Calculated properties

We ran HSEsol on a La atom occupying a Zr lattice site adjacent to a F atom occupying an O lattice site (La_Zr–F_O) in zirconium silicate (I41/amd, no. 141) (lowest-energy configuration for each charge state) (remark: the supercell may bias an open shell's anisotropy; not checked against measurements) and found that its change in formation energy per unit tensile biaxial strain in the (001) plane for charge state +1 with the Fermi level at the valence band maximum is -269 meV/%, its minimum ∂E_form/∂ε over orientations, uniaxial tension along [100] with lateral relaxation, charge state +1, Fermi level at E_v is -155 meV/% and its strain coefficient of the formation energy (tension positive) for uniaxial loading along [100] with free lateral relaxation, most positive over orientations, charge +1, Fermi level at E_V is -100 meV/%. When a Ti atom occupying a Ga lattice site adjacent to a Ca atom occupying a Ga lattice site (Ti_Ga–Ca_Ga) in beta-gallium oxide (C2/m, no. 12) (lowest-energy configuration for each charge state) is calculated with HSE06 (remark: the supercell may bias an open shell's anisotropy; not checked against measurements), the change in formation energy per unit tensile biaxial strain in the (001) plane for charge state +1 with the Fermi level at the valence band maximum is -248 meV/% and the formation energy change per unit tensile strain under [100] uniaxial stress, q = +1, E_F at the valence band maximum is -54 meV/%. When a N atom occupying an O lattice site adjacent to a Li atom occupying a Mg lattice site (N_O–Li_Mg) in B1 magnesium oxide (lowest-energy configuration for each charge state) is calculated with r2SCAN (remark: the supercell may bias an open shell's anisotropy; not checked against measurements), the lower bound over defect orientations of the formation energy change per unit tensile biaxial strain in the (001) plane, charge +3, Fermi level at VBM is -239 meV/%, the max. slope of formation energy vs. (001) biaxial tensile strain across orientational variants of the defect, q = +3, E_F = VBM is -218 meV/%, the minimum ∂E_form/∂ε over orientations, uniaxial tension along [110] with lateral relaxation, charge state +3, Fermi level at E_v is -182 meV/% and the strain coefficient of the formation energy (tension positive) for uniaxial loading along [110] with free lateral relaxation, most positive over orientations, charge +3, Fermi level at E_V is -45 meV/%. We ran DD-r²SCAN on a Ca atom occupying a Hf lattice site adjacent to a C atom occupying an O lattice site (Ca_Hf–C_O) in monoclinic hafnium oxide (P21/c, no. 14) (lowest-energy configuration for each charge state) (remark: the supercell may bias an open shell's anisotropy; not checked against measurements) and found that its strain derivative of the formation energy in charge state 0 under tensile biaxial strain in the (001) plane is -191 meV/% and its strain derivative of the defect formation energy under uniaxial tension along [100], charge state 0 is -143 meV/%. When Mg on Hf's site next to Ta on Hf's site in HfZrO4 (Pc) (an ordered alloy, in its lowest form at each charge) is calculated with DD-r²SCAN (remark: the supercell may bias an open shell's anisotropy; not checked against measurements), the change in formation energy per unit tensile biaxial strain in the (001) plane for charge state -2 with the Fermi level at the valence band maximum is 11 meV/% and the formation energy change per unit tensile strain under [100] uniaxial stress, q = -2, E_F at the valence band maximum is 48 meV/%. When a Si vacancy adjacent to a Ti atom occupying a Hf lattice site (V_Si–Ti_Hf) in hafnium silicate (I41/amd, no. 141) (lowest-energy configuration for each charge state) is calculated with DD-r²SCAN (remark: the supercell may bias an open shell's anisotropy; not checked against measurements), the change in formation energy per unit tensile biaxial strain in the (001) plane for charge state -3 with the Fermi level at the valence band maximum is -45 meV/%, the minimum ∂E_form/∂ε over orientations, uniaxial tension along [100] with lateral relaxation, charge state -3, Fermi level at E_v is -29 meV/% and the strain coefficient of the formation energy (tension positive) for uniaxial loading along [100] with free lateral relaxation, most positive over orientations, charge -3, Fermi level at E_V is -13 meV/%. We ran HSE06 on B on Si's site next to Ti on Si's site in β-Si3N4 (P63/m) (in its lowest form at each charge) (remark: the supercell may bias an open shell's anisotropy; not checked against measurements) and found that its strain derivative of the formation energy in charge state 0 under tensile biaxial strain in the (001) plane is -31 meV/%, its dE_f/dε for uniaxial stress ∥ [100] (ε > 0 in tension, q = 0, min. over orientations) is -60 meV/% and its dE_f/dε for uniaxial stress ∥ [100] (ε > 0 in tension, q = 0, max. over orientations) is 21 meV/%. When a N atom occupying an O lattice site adjacent to an Al atom occupying a Si lattice site (N_O–Al_Si) in alpha-quartz silica (lowest-energy configuration for each charge state) is calculated with HSE06 (remark: the pair may not be bound; the supercell may bias an open shell's anisotropy; not checked against measurements), the change in formation energy per unit tensile biaxial strain in the (001) plane for charge state -1 with the Fermi level at the valence band maximum is -57 meV/%, the minimum ∂E_form/∂ε over orientations, uniaxial tension along [100] with lateral relaxation, charge state -1, Fermi level at E_v is -42 meV/% and the strain coefficient of the formation energy (tension positive) for uniaxial loading along [100] with free lateral relaxation, most positive over orientations, charge -1, Fermi level at E_V is -11 meV/%. When a Zn atom occupying an Al lattice site (Zn_Al) in rhombohedral lanthanum aluminate (R-3c, no. 167) (lowest-energy configuration for each charge state) is calculated with DD-r²SCAN (remark: rough, as the host's stress is far from linear; the supercell may bias an open shell's anisotropy; not checked against measurements), the change in formation energy per unit tensile biaxial strain in the (001) plane for charge state +1 with the Fermi level at the valence band maximum is -196 meV/%, the minimum ∂E_form/∂ε over orientations, uniaxial tension along [100] with lateral relaxation, charge state +1, Fermi level at E_v is -80 meV/% and the strain coefficient of the formation energy (tension positive) for uniaxial loading along [100] with free lateral relaxation, most positive over orientations, charge +1, Fermi level at E_V is -11 meV/%. We ran r2SCAN on a Cu atom occupying a Zr lattice site (Cu_Zr) in rock-salt zirconium nitride (Fm-3m, no. 225) (remark: not checked against measurements) and found that its dE_f/dε for biaxial strain in the (001) plane, tension positive is 37 meV/% and its strain coefficient of the formation energy for uniaxial stress along [100], tension positive is 15 meV/%. We ran r2SCAN on a La atom occupying an Al lattice site adjacent to a Hf atom occupying an Al lattice site (La_Al–Hf_Al) in sapphire (alumina) (lowest-energy configuration for each charge state) (remark: the supercell may bias an open shell's anisotropy; not checked against measurements) and found that its strain derivative of the formation energy in charge state 0 under tensile biaxial strain in the (001) plane is -998 meV/% and its strain derivative of the defect formation energy under uniaxial tension along [100], charge state 0 is -352 meV/%. When Y on Ca's site next to a vacancy of F in CaF2 (Fm-3m) (in its lowest form at each charge) is calculated with DD-r²SCAN (remark: the supercell may bias an open shell's anisotropy; not checked against measurements), the lower bound over defect orientations of the formation energy change per unit tensile biaxial strain in the (001) plane, charge -1, Fermi level at VBM is -81 meV/%, the max. slope of formation energy vs. (001) biaxial tensile strain across orientational variants of the defect, q = -1, E_F = VBM is -71 meV/%, the minimum ∂E_form/∂ε over orientations, uniaxial tension along [110] with lateral relaxation, charge state -1, Fermi level at E_v is -23 meV/% and the strain coefficient of the formation energy (tension positive) for uniaxial loading along [110] with free lateral relaxation, most positive over orientations, charge -1, Fermi level at E_V is -18 meV/%. When N on O's site next to interstitial H in cubic Sc2O3 (Ia-3) (in its lowest form at each charge) is calculated with r2SCAN (remark: the pair may not be bound; the supercell may bias an open shell's anisotropy; not checked against measurements), the lower bound over defect orientations of the formation energy change per unit tensile biaxial strain in the (001) plane, charge +3, Fermi level at VBM is -208 meV/%, the max. slope of formation energy vs. (001) biaxial tensile strain across orientational variants of the defect, q = +3, E_F = VBM is -21 meV/%, the minimum ∂E_form/∂ε over orientations, uniaxial tension along [110] with lateral relaxation, charge state +3, Fermi level at E_v is -99 meV/% and the strain coefficient of the formation energy (tension positive) for uniaxial loading along [110] with free lateral relaxation, most positive over orientations, charge +3, Fermi level at E_V is 21 meV/%. We ran DD-r²SCAN on the O self-interstitial adjacent to a Zr atom occupying a La lattice site (O_i–Zr_La) in A-type lanthanum oxide (lowest-energy configuration for each charge state) (remark: the supercell may bias an open shell's anisotropy; not checked against measurements) and found that its change in formation energy per unit tensile biaxial strain in the (001) plane for charge state +2 with the Fermi level at the valence band maximum is 63 meV/%, its minimum ∂E_form/∂ε over orientations, uniaxial tension along [100] with lateral relaxation, charge state +2, Fermi level at E_v is -34 meV/% and its strain coefficient of the formation energy (tension positive) for uniaxial loading along [100] with free lateral relaxation, most positive over orientations, charge +2, Fermi level at E_V is 64 meV/%. We ran DD-r²SCAN on Au on Sn's site in rutile SnO2 (P42/mnm) (in its lowest form at each charge) (remark: the supercell may bias an open shell's anisotropy; not checked against measurements) and found that its strain derivative of the formation energy in charge state 0 under tensile biaxial strain in the (001) plane is 58 meV/% and its strain derivative of the defect formation energy under uniaxial tension along [100], charge state 0 is 12 meV/%. We ran HSE06 on a Ta atom occupying a Zr lattice site adjacent to a Sc atom occupying a Zr lattice site (Ta_Zr–Sc_Zr) in baddeleyite (zirconia) (lowest-energy configuration for each charge state) (remark: the supercell may bias an open shell's anisotropy; not checked against measurements) and found that its change in formation energy per unit tensile biaxial strain in the (001) plane for charge state +1 with the Fermi level at the valence band maximum is 91 meV/% and its formation energy change per unit tensile strain under [100] uniaxial stress, q = +1, E_F at the valence band maximum is 39 meV/%.